First-principles data

Cs2Mn3S4 in Ibam, orthorhombic was studied in DFT-HSE06, where its formation energy equals -1.32 eV/atom.